Computed values

| Compound | System | Theory | Remark | Result |
|---|---|---|---|---|
| amorphous Si3N4 surface with 4.3 NH2 nm⁻² and 4.3 NH nm⁻² | reaction NH2* + OctPO3H2 → C8H18O3P* + NH3 (OctPO3H2 = octylphosphonic acid), surface cell area 2.33 nm² | optB88-vdW//r2SCAN+rVV10 | not checked against measurements; its edge-sharing tetrahedra may be unusually reactive; one patch of a glass that a learned potential made; the slab has a lower form | overall reaction energy, separated reactants to separated products (annealed surface) -1.67 eV |
| zinc-blende SiC | B_C defect, 3C polytype, charge +1, spin 1, about C3v symmetry, nucleus: Si with 4 C at 1.88 to 1.89 Å, 3.64 Å from the atom with the most spin, mean of 3 alike | r2SCAN on HSE06 geometries | the ground state is unsure; the isotropic part lacks core polarization | ²⁹Si Fermi contact term 4.22 MHz; A_dip(²⁹Si) (A∥ = A_iso + 2A_dip) -0.14 MHz |
| amorphous In-Ga-O with In:Ga = 1:2 | O atom (bonded to 2 In and 2 Ga at 1.96 to 2.26 Å), no defects, quench #1 | LAK on r2SCAN geometries | such values missed their lab check; a learned potential made the glass | ¹⁷O quadrupolar coupling constant C_Q 1.16 MHz |
| Si(100)-p(2×2) (clean, buckled dimers) | C atom (bonded to 3 H and C; one of 4 alike) of intact adsorbed Si(OEt)4, adsorbed at a surface density of 0.85 × 10¹⁴ per cm² | HSE06 ΔSCF on r2SCAN+rVV10 geometries | its lab check passed, but had no case like this; at best metastable, as a reacted form is lower | C 1s XPS peak position on a binding-energy scale zeroed at the adsorbate-free surface's vacuum level and calibrated with one measured line 290.19 eV |
| (100)-(2×1) Si0.5Ge0.5 with one H on each dimer atom | etch step (*Ge)(*GeH)(*Si)SiH + Cl2(g) → (*Ge)(*Si)SiHCl + *GeHCl (Cl2 breaking the Si-Ge dimer bond), one Si at the site coordinated before the step to H at 1.49 Å, Si at 2.36 Å and Ge at 2.40 and 2.45 Å, 1.22 nm² simulation cell | rev-vdW-DF2//r2SCAN+rVV10 | not checked against measurements; one random arrangement of the alloy | initial-state adsorption energy E_ads (negative values indicate binding) -0.26 eV; energy of reaction, separated reactants to product -3.03 eV |
| clean RuAl(110) | Ru atom (in C12H13Ru; bonded to 7 C, and to 2 Al and Ru of the surface) of reacted (benzene)(1,3-cyclohexadiene)ruthenium (split into C12H13Ru (on Al and Ru) and H (on Ru)), adsorbed at a surface density of 1.00 × 10¹⁴ per cm² | RPBE ΔSCF on r2SCAN+rVV10 geometries | its lab check passed, but had no case like this; other products may be lower; less sure for a transition metal in a compound | XPS chemical shift of Ru 3d5/2 from the substrate component 1.13 eV |
| single cobalt adatom on Mo(110) whose surface layer is a quarter Al | - | r2SCAN+rVV10 | not checked against measurements; functionals disagree on its spin; the added element's arrangement is assumed | lowest hopping diffusion barrier 0.607 eV |
| trisilylamine adsorbed on bare Ru(0001) | coverage 0.99 per nm², reacted: split into Si3NH6 (on Ru) and 3 × H (on Ru), 3 Si-H bonds opened | rev-vdW-DF2 | - | shortest bond from adsorbate Si to surface Ru 2.37 angstrom |